Computed values

[DFT-r2SCAN] zb-GaN:Zn,W with Zn on 6.25% and W on 2.08% of cation sites, stress-free, one quasi-random Ga44Zn3WN48 cell (remark: not checked against measurements): energy relative to the wurtzite phase = 3.2 meV per formula unit
[DFT-PBEsol] zinc-blende AlN doped with 18.8% Be on the cation sublattice and compensated by 6.25% vacancies on the N sublattice, stress-free, one quasi-random Al39Be9N45 cell (remark: not checked against measurements): energy relative to the wurtzite phase = 96.3 meV per formula unit
[DFT-PBEsol] rock salt AlN with Mg on 25% of the cation sites and Zr on 25% of the cation sites, stress-free, one quasi-random Al24Mg12Zr12N48 cell (remark: the same calculation in r2SCAN+rVV10 missed its lab check): energy relative to the wurtzite phase = -138.3 meV per formula unit
[HSE06 on r2SCAN+rVV10 geometries] zb-Al₀.₆₇Sc₀.₃₃N:Ca,Hf with Ca on 8.33% and Hf on 8.33% of cation sites, stress-free, one quasi-random Al24Sc16Hf4Ca4N48 cell (remark: not checked against measurements): energy relative to the wurtzite phase = 141.5 meV per formula unit
[DFT (LDA)] layered hexagonal (held flat) AlN with C on 2.08% of the anion sites and O on 2.08% of the anion sites, stress-free, Al48CN46O cell (remark: not checked against measurements): energy relative to the wurtzite phase = 173.1 meV per formula unit
[DFT (LDA)] AlN in the flat-layer P6_3/mmc-type hexagonal structure (planarity imposed), with Sr on 12.5% and Hf on 12.5% of cation sites, stress-free, one quasi-random Al36Sr6Hf6N48 cell (remark: not checked against measurements): energy relative to the wurtzite phase = 160.5 meV per formula unit
[DFT-r2SCAN] AlN in the flat-layer P6_3/mmc-type hexagonal structure (planarity imposed), with Sr on 8.33% and Hf on 8.33% of cation sites, stress-free, one quasi-random Al40Sr4Hf4N48 cell (remark: not checked against measurements): energy relative to the wurtzite phase = 271.0 meV per formula unit
[DFT-PBEsol] AlN in the flat-layer P6_3/mmc-type hexagonal structure (planarity imposed), with Be on 16.7% and Ge on 16.7% of cation sites, stress-free, one quasi-random Al32Be8Ge8N48 cell (remark: not checked against measurements): energy relative to the wurtzite phase = 291.2 meV per formula unit
[DFT (LDA)] ZnO in the NaCl (B1) structure containing 8.33% lithium and 8.33% scandium on the metal sites, stress-free, one quasi-random Zn40Li4Sc4O48 cell (remark: the same calculation in r2SCAN+rVV10 missed its lab check): energy relative to the wurtzite phase = 86.5 meV per formula unit
[HSE06 on r2SCAN+rVV10 geometries] ZnO in the NaCl (B1) structure containing 25% lithium and 25% gallium on the metal sites, stress-free, one quasi-random Zn24Li12Ga12O48 cell (remark: the same calculation in r2SCAN+rVV10 missed its lab check): energy relative to the wurtzite phase = 91.5 meV per formula unit
[DFT-r2SCAN] AlN in the NaCl (B1) structure containing 8.33% beryllium and 8.33% silicon on the metal sites, stress-free, one quasi-random Al40Be4Si4N48 cell (remark: the same calculation in r2SCAN+rVV10 missed its lab check): energy relative to the wurtzite phase = 409.3 meV per formula unit
[DFT (LDA)] layered hexagonal (held flat) GaN with Ca on 12.5% of the cation sites and Sn on 12.5% of the cation sites, stress-free, one quasi-random Ga36Ca6Sn6N48 cell (remark: not checked against measurements): energy relative to the wurtzite phase = 334.3 meV per formula unit